Q: What does PW6B95-D3(BJ)//ωB97X-D3(BJ) give for the reactant complex of the gas-phase protolysis Ir(MeCp)(cod) + CH3OH → Ir(CH3O)(cod) + MeCpH (singlet; MeCpH: 1-methylcyclopentadiene, cod: 1,5-cyclooctadiene) (remark: not checked against measurements)?
A: The H_rel (298 K, separated reactants as zero) is -27.6 kJ mol⁻¹.

Task: estimate the r2SCAN+rVV10 result for Pca2₁ Hf0.5Zr0.5O2 with 3.12% Sr on cation sites, compensated by vacancies on 1.56% of O sites ((001) film at -2% biaxial strain, one quasi-random Zr16Hf15SrO63 cell, single domain, axis 1 the long one and 3 along the polarization as counted from fluorite).
Answer: clamped-ion e33 0.63 C m⁻², e33^int -1.60 C m⁻² and clamped-ion elastic stiffness constant c33 442 GPa

Task: estimate the RPBE on rescaled rev-vdW-DF2 geometries result for Al in place of one Pt atom 1.0 Å below the Si-terminated PtSi(011) surface (axes b < a < c, Al relaxes off the site) (remark: the same calculation in rev-vdW-DF2 missed its lab check on pure metals).
Answer: energy to replace one platinum atom with aluminum using the elemental solids as reservoirs 1.41 eV and impurity segregation energy, E(this site) − E(same site type 4.0 Å deep) -0.40 eV

Task: estimate the HSE06-D3//r2SCAN+rVV10 result for HCl on the bare surface of amorphous Al2O3 (coverage 0.90 per nm², intact) (remark: not checked against measurements; one small patch, and a learned potential made the glass; at best metastable, as a reacted form is lower in r2SCAN+rVV10).
Answer: adsorption energy (negative if bound) -0.60 eV

Task: estimate the optB88-vdW//rev-vdW-DF2 result for Al(CH3)2 adsorbed on Al/Ni-terminated NiAl(110) precovered with 3.7 (Cp) per nm² (1.64 nm² cell) (remark: the same calculation in rev-vdW-DF2 missed its lab check on clean surfaces; an adsorbed state may be short-lived).
Answer: E_f [reference phases: Al(s), CH4(g), H2(g)] 0.64 eV

Q: What does HSE06 on r2SCAN+rVV10 geometries give for Pca2₁ HfO2 with 3.12% Mg on cation sites, compensated by vacancies on 1.56% of O sites ((001) film at -1% biaxial strain, one quasi-random Hf31MgO63 cell, uniform polarization reversal with the polar and spacer layers swapping roles)?
A: The theoretical E_g (at the transition state) is 5.76 eV.

Q: What does transition-state theory on HSE06-D3(BJ)//r2SCAN+rVV10 with a CCSD(T) cluster correction give for the reaction GeH3CH3(g) → GeH2CH3* + H* (dissociative adsorption) at the two atoms of one dimer (bare Si and bare Si) on Si(001)-(2×1):H surface, apart from the reacting sites (2.36 nm² cell) (remark: r2SCAN+rVV10 missed its lab check on barriers)?
A: The log10(rate/s⁻¹) per free site from the gas at 1 Torr, 400 °C is 1.7, the log10(rate/s⁻¹) per free site from the gas at 1 Torr, 600 °C is 1.7, the log10(rate/s⁻¹) per free site from the gas at 1 Torr, 800 °C is 1.8, the log10(rate/s⁻¹) per free site from the gas at 1 Torr, 1000 °C is 1.9, the log10 k_ads→TS (k in s⁻¹) at 400 °C is 9.2 and the log10 k_ads→TS (k in s⁻¹) at 600 °C is 9.8.

Task: estimate the hybrid DFT (HSE06) result for O replacing P in gallium(III) phosphide (with the pure elements as reservoirs) (remark: not checked against measurements).
Answer: defect formation energy at mid-gap -0.13 eV, defect charge state q (E_F at midgap) 1 e, formation energy E_f of the defect with charge +1 for a Fermi level at the top of the valence band -1.26 eV, formation energy E_f of the defect with charge 0 for a Fermi level at the top of the valence band 0.14 eV and formation energy E_f of the defect with charge -1 for a Fermi level at the top of the valence band 1.81 eV

Task: estimate the r2SCAN+rVV10 result for the etch step (*N)3Si(NH2) + HCl(g) → (*N)2SiCl(NH2) + *NH (HCl breaking the Si-N back bond) on a-Si3N4 (NH2 areal density = 4.3 nm⁻², NH areal density = 4.3 nm⁻²) (at the Si that starts bonded to N at 1.72, N at 1.75, N at 1.77 and N at 1.77 Å, whose 1.77 Å bond breaks, 1.16 nm² cell) (remark: its edge-sharing tetrahedra may be unusually reactive; one patch of a glass that a learned potential made; one site of one small amorphous model; the surface is metastable, as it has a lower form).
Answer: ZPE(product) − ZPE(separated reactants) 0.16 eV

Task: estimate the ωB97M-V//ωB97X-D3(BJ) result for the gas-phase dissociative electron attachment e⁻ + SiMe2(OSiMe3)2 → (CH3)3SiOSi(CH3)2OSi(CH2)(CH3)2 + H⁻ (parent molecule: octamethyltrisiloxane) (remark: not checked against measurements).
Answer: thermodynamic threshold energy at 0 K 3.55 eV

Q: What does LAK on r2SCAN geometries give for an H atom (neighbours Zn at 1.72 Å (which has 3 O), Zn at 1.75 Å (3 O), Zn at 2.00 Å (2 O); nearest O at 2.49 and 2.79 Å) at an O vacancy holding one H (charge -1; as H on metal; the missing O was bonded to 4 Zn; nearest metals Zn at 1.4 Å, Zn at 1.6 Å, Zn at 1.8 Å, Zn at 2.2 Å and Zn at 3.6 Å) in amorphous Ga-Zn oxide (Ga:Zn = 1:5) (remark: such values missed their lab check, which had only other elements; a learned potential made the glass; metals trap two of the electrons, and in HSE06 such forms are almost never as stable as charge +1)?
A: The ²H quadrupole coupling constant C_Q is -0.040 MHz and the electric-field-gradient (EFG) asymmetry η is 0.13.

Q: What does harmonic transition-state theory on r2SCAN+rVV10//rev-vdW-DF2 give for the reaction Ti(C6H6)* → Ti(cyclo[CCHCHCHCHCH])* + H* on Si-terminated C54-TiSi2(111) (remark: the same calculation in rev-vdW-DF2 missed its lab check on barriers; the barrier may be too low, as DFT didn't follow the whole path)?
A: The 200 °C forward rate constant, log10(k/s⁻¹) is -6.9, the 300 °C forward rate constant, log10(k/s⁻¹) is -3.6, the 400 °C forward rate constant, log10(k/s⁻¹) is -1.2 and the 300 °C reverse rate constant per site at unit coverages, log10(k/s⁻¹) is 0.8.

Q: What does rev-vdW-DF2//r2SCAN+rVV10 give for Al(NMe2)3 adsorbed on bare anatase TiO2(101) (coverage 0.86 per nm², reacted: split into AlC4H12N2 (on O and Ti) and C2H6N (on Ti), 1 Al-N bond opened) (remark: not checked against measurements; counts from the monomer, though the vapour can be largely dimers; other products may be lower)?
A: The E_ads for reactive adsorption from the gas phase (negative if exothermic) is -3.01 eV.

Q: What does hybrid DFT (HSE06) give for Ga replacing Hf in ordered Hf0.5Zr0.5O2 [#7] (polar orthorhombic phase, Hf and Zr in alternate (001) planes, charge -2, spin 1/2, about C1 symmetry, nucleus: Zr with 7 O at 2.01 to 2.29 Å, 3.46 Å from the atom with the most spin) (remark: this charge is never the stable one)?
A: The ⁹¹Zr quadrupole coupling constant C_Q is -24.2 MHz, the EFG asymmetry (V_xx − V_yy)/V_zz is 0.83, the spin-up minus spin-down electron count in the atom's Voronoi cell is 0.006 electrons, the PAW-sphere s spin population of the atom is 0.001 electrons and the d-orbital spin population in the atom's PAW sphere is 0.004 electrons.

Task: estimate the PBEsol ΔSCF on r2SCAN+rVV10 geometries result for a C atom (bonded to F and 2 C, and to Hf of the surface) of intact adsorbed hexafluorobutadiene on hydroxylated (-111) face of monoclinic-phase HfO2 bearing 2.3 terminal and 2.3 bridging OH groups per square nanometer (coverage 0.76 per nm²) (remark: not checked against measurements; a bond of the surface opens).
Answer: core-level C 1s binding-energy shift (relative to C bonded to 2 C and F in gaseous C4F6) -3.18 eV

Task: estimate the RPBE-D3//r2SCAN+rVV10 result for adsorption system of NO on hydroxylated Y2O3(111) (bixbyite), 3.1 bridging OH nm^-2 (coverage 0.52 per nm², intact) (remark: not checked against measurements).
Answer: adsorption energy (negative if bound) -0.17 eV